First-principles data

When Co6WNb (P-6m2) ((0001) plane strained biaxially by +2.4%, remaining dimensions unchanged) is calculated with MACE-MPA-0 (machine-learned potential), the E_strain is 23.52 meV atom⁻¹ and the mean biaxial stress (tension positive) is 12.44 GPa.

We ran GGA-PBE on ordered Ge0.5Si0.5O2 (Cmmm) ((001) plane strained biaxially by +1.6%, remaining dimensions unchanged) and found that its E_strain is 5.897 meV atom⁻¹ and its mean biaxial stress (tension positive) is 6.796 GPa.

When LaSO (Cmce) (-0.75% (001) biaxial strain) is calculated with PET-OMAD-S (machine-learned potential), the E_strain is 0.931 meV atom⁻¹ and the mean biaxial stress (tension positive) is -1.006 GPa.

We ran GGA-PBEsol on Ir2Pb2O7 (Fd-3m) (-1% biaxial strain in the (111) plane) and found that its E_strain is 3.228 meV atom⁻¹ and its mean biaxial stress (tension positive) is -3.767 GPa.

When GaBiO4 (P3121) (+3% biaxial strain in the (0001) plane) is calculated with SevenNet-l3i5+D3(BJ) (machine-learned potential), the E_strain is 2.331 meV atom⁻¹ and the mean biaxial stress (tension positive) is 0.782 GPa.

When a 2D form of ordered InTe0.5Se0.5 (biaxial in-plane strain ε = +3%) is calculated with SevenNet-0 (machine-learned potential), the E_strain is 10.80 meV atom⁻¹ and the mean in-plane stress (σ_xx + σ_yy)/2 (negative in compression) is 1.375 N/m.

When Ni3CoSiGe3 (Pm) ([100], [010] shear strain component = +6.75%) is calculated with MACE-MPA-0 (machine-learned potential), the E_strain is 19.80 meV atom⁻¹ and the shear stress τ is 7.093 GPa.

We ran MACE-MPA-0 (machine-learned potential) on orthorhombic zinc silicon nitride (Pna21) ((010) plane strained biaxially by +2.4%, remaining dimensions unchanged) and found that its E_strain is 16.53 meV atom⁻¹ and its mean biaxial stress (tension positive) is 9.926 GPa.

When ordered W0.5Mo0.5O3 (P4/nmm) (+1.5% (001) biaxial strain) is calculated with GGA-PBEsol, the E_strain is 8.110 meV atom⁻¹ and the mean biaxial stress (tension positive) is 6.486 GPa.

When Nb3AlC2 (P63/mmc) (-1.5% uniaxial strain along [0001]) is calculated with MACE-MPA-0 (machine-learned potential), the E_strain is 2.663 meV atom⁻¹ and the uniaxial stress (tension positive) is -4.108 GPa.

When corundum-type In2O3 (R-3c) (+3% uniaxial strain along [0001], other dimensions held) is calculated with PET-OMat-S (machine-learned potential), the E_strain is 7.014 meV atom⁻¹ and the uniaxial stress (tension positive) is 5.577 GPa.

We ran MACE-MPA-0 (machine-learned potential) on AlScGaInO6 (Cm) ((001) plane strained biaxially by +1.5%, remaining dimensions unchanged) and found that its E_strain is 5.519 meV atom⁻¹ and its mean biaxial stress (tension positive) is 4.656 GPa.

We ran CHGNet 0.3.0 (machine-learned potential) on gamma′-Co3Ta (+0.75% (110) biaxial strain) and found that its E_strain is 1.207 meV atom⁻¹ and its mean biaxial stress (tension positive) is 2.242 GPa.

We ran PET-OMAD-S (machine-learned potential) on a sheet of SnSb2S2Te2 (-0.5% biaxial strain in its plane) and found that its E_strain is 0.202 meV atom⁻¹ and its mean in-plane stress (σ_xx + σ_yy)/2 (negative in compression) is -0.334 N/m.

When RhIr3 (C2/m) ([100], [010] shear strain component = +3.38%) is calculated with MACE-MPA-0 (machine-learned potential), the E_strain is 9.367 meV atom⁻¹ and the shear stress τ is 6.191 GPa.

We ran PBE+D3(BJ) on BiInAg (Imm2) ([010] axis strained uniaxially by -2%) (remark: doubtful) and found that its E_strain is 1.173 meV atom⁻¹.

When ordered Zr0.5Ti0.5Ge2O6 (C2) ([001], [010] shear strain component = +1.2%) is calculated with MACE-MPA-0 (machine-learned potential), the E_strain is 0.265 meV atom⁻¹ and the shear stress τ is 0.500 GPa.

When NbHf3O8 (Amm2) ((001) plane strained biaxially by +2.25%, remaining dimensions unchanged) is calculated with GGA-PBE, the E_strain is 19.66 meV atom⁻¹ and the mean biaxial stress (tension positive) is 11.91 GPa.

When Ni3PtSi4 (Pm) (+1% (001) biaxial strain) is calculated with PET-MAD-S 1.6 (machine-learned potential), the E_strain is 2.060 meV atom⁻¹ and the mean biaxial stress (tension positive) is 2.525 GPa.

We ran PET-OMat-S (machine-learned potential) on FeB-type TiSi (Pnma) (+3% biaxial strain in the (001) plane) and found that its E_strain is 24.18 meV atom⁻¹ and its mean biaxial stress (tension positive) is 8.195 GPa.

When ordered Ge0.5Si2.5N4 (I-4) ((001) plane strained biaxially by +3%, remaining dimensions unchanged) is calculated with SevenNet-l3i5 (machine-learned potential), the E_strain is 28.46 meV atom⁻¹ and the mean biaxial stress (tension positive) is 14.38 GPa.

We ran PET-OMat-S (machine-learned potential) on ordered Cd0.5Hg0.5Te (R3m) (under uniaxial strain of -1.5% in the [1-100] direction, other dimensions fixed) and found that its E_strain is 1.453 meV atom⁻¹ and its uniaxial stress (tension positive) is -0.844 GPa.

We ran r2SCAN+rVV10 on TlBiSe2 (thallium bismuth diselenide) (R-3m) (-1% (0001) biaxial strain) and found that its E_strain is 1.306 meV atom⁻¹ and its mean biaxial stress (tension positive) is -0.686 GPa.

We ran LDA on PbCdSeTe (R3m) (+3% uniaxial strain along [11-20]) and found that its E_strain is 4.404 meV atom⁻¹ and its uniaxial stress (tension positive) is 1.722 GPa.